Calculated properties

We ran G0W0@ωB97X-D3(BJ)//ωB97X-D3(BJ) on gaseous Ru(CO)3(tBu-dad) (name: tricarbonyl(1,4-di-tert-butyl-1,4-diazabutadiene)ruthenium) (remark: not checked against measurements) and found that its ionisation energy of occupied level 7, counted from the highest, degenerate levels grouped is 11.8 eV, its ionisation energy of occupied level 8, counted from the highest, degenerate levels grouped is 12.2 eV, its ionisation energy of occupied level 9, counted from the highest, degenerate levels grouped is 12.8 eV, its ionisation energy of occupied level 10, counted from the highest, degenerate levels grouped is 13.2 eV, its ionisation energy of occupied level 11, counted from the highest, degenerate levels grouped is 13.2 eV and its ionisation energy of occupied level 12, counted from the highest, degenerate levels grouped is 13.6 eV.
We ran G0W0@ωB97X-D3(BJ)//ωB97X-D3(BJ) on gaseous Mo(SiH3)F5 (name: pentafluoro(silyl)molybdenum) (remark: not checked against measurements) and found that its ionisation energy of occupied level 7, counted from the highest, degenerate levels grouped is 15.8 eV, its ionisation energy of occupied level 8, counted from the highest, degenerate levels grouped is 16.2 eV, its ionisation energy of occupied level 9, counted from the highest, degenerate levels grouped is 17.3 eV, its ionisation energy of occupied level 10, counted from the highest, degenerate levels grouped is 18.0 eV, its ionisation energy of occupied level 11, counted from the highest, degenerate levels grouped is 19.3 eV and its ionisation energy of occupied level 12, counted from the highest, degenerate levels grouped is 36.3 eV.
We ran G0W0@ωB97X-D3(BJ)//ωB97X-D3(BJ) on gaseous AuMe(CNMe) (name: methyl(methyl isocyanide)gold) (remark: not checked against measurements) and found that its ionisation energy of occupied level 7, counted from the highest, degenerate levels grouped is 15.9 eV, its ionisation energy of occupied level 8, counted from the highest, degenerate levels grouped is 17.3 eV, its ionisation energy of occupied level 9, counted from the highest, degenerate levels grouped is 19.4 eV, its ionisation energy of occupied level 10, counted from the highest, degenerate levels grouped is 20.6 eV, its ionisation energy of occupied level 11, counted from the highest, degenerate levels grouped is 25.9 eV and its ionisation energy of occupied level 12, counted from the highest, degenerate levels grouped is 30.9 eV.
We ran G0W0@ωB97X-D3(BJ)//ωB97X-D3(BJ) on gaseous ICl3 (name: iodine trichloride) and found that its ionisation energy of occupied level 7, counted from the highest, degenerate levels grouped is 14.4 eV and its ionisation energy of occupied level 8, counted from the highest, degenerate levels grouped is 15.5 eV.
We ran G0W0@ωB97X-D3(BJ)//ωB97X-D3(BJ) on gaseous Ru(allyl)(CO)2 (name: (allyl)dicarbonylruthenium) (remark: not checked against measurements) and found that its ionisation energy of occupied level 7, counted from the highest, degenerate levels grouped is 11.6 eV, its ionisation energy of occupied level 8, counted from the highest, degenerate levels grouped is 13.5 eV, its ionisation energy of occupied level 9, counted from the highest, degenerate levels grouped is 14.9 eV, its ionisation energy of occupied level 10, counted from the highest, degenerate levels grouped is 15.3 eV, its ionisation energy of occupied level 11, counted from the highest, degenerate levels grouped is 15.6 eV and its ionisation energy of occupied level 12, counted from the highest, degenerate levels grouped is 16.6 eV.
We ran G0W0@ωB97X-D3(BJ)//ωB97X-D3(BJ) on gaseous Mo(NtBu)2H2 (name: bis(tert-butylimido)dihydridomolybdenum) (remark: not checked against measurements) and found that its ionisation energy of occupied level 7, counted from the highest, degenerate levels grouped is 12.0 eV, its ionisation energy of occupied level 8, counted from the highest, degenerate levels grouped is 12.4 eV, its ionisation energy of occupied level 9, counted from the highest, degenerate levels grouped is 12.9 eV, its ionisation energy of occupied level 10, counted from the highest, degenerate levels grouped is 13.2 eV, its ionisation energy of occupied level 11, counted from the highest, degenerate levels grouped is 14.0 eV and its ionisation energy of occupied level 12, counted from the highest, degenerate levels grouped is 15.3 eV.
We ran G0W0@ωB97X-D3(BJ)//ωB97X-D3(BJ) on gaseous SiH2(NH2)2 (name: diaminosilane) and found that its ionisation energy of occupied level 7, counted from the highest, degenerate levels grouped is 18.1 eV.
We ran G0W0@ωB97X-D3(BJ)//ωB97X-D3(BJ) on gaseous Zn(NMe2) (name: (dimethylamido)zinc) (remark: not checked against measurements) and found that its ionisation energy of occupied level 7, counted from the highest, degenerate levels grouped is 13.5 eV, its ionisation energy of occupied level 8, counted from the highest, degenerate levels grouped is 14.6 eV, its ionisation energy of occupied level 9, counted from the highest, degenerate levels grouped is 15.1 eV, its ionisation energy of occupied level 10, counted from the highest, degenerate levels grouped is 15.3 eV, its ionisation energy of occupied level 11, counted from the highest, degenerate levels grouped is 15.4 eV and its ionisation energy of occupied level 12, counted from the highest, degenerate levels grouped is 16.9 eV.
When gaseous NiF(OH) (name: fluoro(hydroxo)nickel) is calculated with G0W0@ωB97X-D3(BJ)//ωB97X-D3(BJ) (remark: not checked against measurements), the ionisation energy of occupied level 7, counted from the highest, degenerate levels grouped is 13.8 eV, the ionisation energy of occupied level 8, counted from the highest, degenerate levels grouped is 14.0 eV, the ionisation energy of occupied level 9, counted from the highest, degenerate levels grouped is 14.1 eV, the ionisation energy of occupied level 10, counted from the highest, degenerate levels grouped is 15.1 eV, the ionisation energy of occupied level 11, counted from the highest, degenerate levels grouped is 15.3 eV and the ionisation energy of occupied level 12, counted from the highest, degenerate levels grouped is 16.0 eV.
When gaseous Ir(NH3) (name: ammineiridium) is calculated with G0W0@ωB97X-D3(BJ)//ωB97X-D3(BJ) (remark: not checked against measurements), the ionisation energy of occupied level 7, counted from the highest, degenerate levels grouped is 7.8 eV, the ionisation energy of occupied level 8, counted from the highest, degenerate levels grouped is 14.4 eV, the ionisation energy of occupied level 9, counted from the highest, degenerate levels grouped is 18.4 eV and the ionisation energy of occupied level 10, counted from the highest, degenerate levels grouped is 29.5 eV.
When gaseous CoCl2(NMe3) (name: dichloro(trimethylamine)cobalt) is calculated with G0W0@ωB97X-D3(BJ)//ωB97X-D3(BJ) (remark: not checked against measurements), the ionisation energy of occupied level 7, counted from the highest, degenerate levels grouped is 11.0 eV, the ionisation energy of occupied level 8, counted from the highest, degenerate levels grouped is 11.3 eV, the ionisation energy of occupied level 9, counted from the highest, degenerate levels grouped is 11.4 eV, the ionisation energy of occupied level 10, counted from the highest, degenerate levels grouped is 11.6 eV, the ionisation energy of occupied level 11, counted from the highest, degenerate levels grouped is 11.7 eV and the ionisation energy of occupied level 12, counted from the highest, degenerate levels grouped is 12.0 eV.
We ran G0W0@ωB97X-D3(BJ)//ωB97X-D3(BJ) on gaseous SiH3(OiPr) (name: isopropoxysilane) and found that its ionisation energy of occupied level 7, counted from the highest, degenerate levels grouped is 14.0 eV, its ionisation energy of occupied level 8, counted from the highest, degenerate levels grouped is 15.3 eV, its ionisation energy of occupied level 9, counted from the highest, degenerate levels grouped is 15.7 eV, its ionisation energy of occupied level 10, counted from the highest, degenerate levels grouped is 16.2 eV, its ionisation energy of occupied level 11, counted from the highest, degenerate levels grouped is 18.4 eV and its ionisation energy of occupied level 12, counted from the highest, degenerate levels grouped is 19.9 eV.
We ran G0W0@ωB97X-D3(BJ)//ωB97X-D3(BJ) on gaseous Fe(CO)3(NCMe) (name: (acetonitrile)tricarbonyliron) (remark: not checked against measurements) and found that its ionisation energy of occupied level 7, counted from the highest, degenerate levels grouped is 13.7 eV, its ionisation energy of occupied level 8, counted from the highest, degenerate levels grouped is 13.8 eV, its ionisation energy of occupied level 9, counted from the highest, degenerate levels grouped is 14.7 eV, its ionisation energy of occupied level 10, counted from the highest, degenerate levels grouped is 15.0 eV, its ionisation energy of occupied level 11, counted from the highest, degenerate levels grouped is 16.2 eV and its ionisation energy of occupied level 12, counted from the highest, degenerate levels grouped is 17.1 eV.
We ran G0W0@ωB97X-D3(BJ)//ωB97X-D3(BJ) on gaseous VMe3 (name: trimethylvanadium) (remark: not checked against measurements) and found that its ionisation energy of occupied level 7, counted from the highest, degenerate levels grouped is 13.6 eV, its ionisation energy of occupied level 8, counted from the highest, degenerate levels grouped is 13.6 eV and its ionisation energy of occupied level 9, counted from the highest, degenerate levels grouped is 21.3 eV.
When gaseous (SiH3)2O (name: disiloxane) is calculated with G0W0@ωB97X-D3(BJ)//ωB97X-D3(BJ) (remark: not checked against measurements), the ionisation energy of occupied level 7, counted from the highest, degenerate levels grouped is 31.1 eV.
When gaseous BF3(OH2) (name: aquatrifluoroboron) is calculated with G0W0@ωB97X-D3(BJ)//ωB97X-D3(BJ), the ionisation energy of occupied level 7, counted from the highest, degenerate levels grouped is 18.8 eV.